Calculated properties

With r²SCAN, we obtain for Mn4FePtNi4 in P4mm (+1.6% (001) biaxial strain) a magnetic moment of 2.15 μB/atom.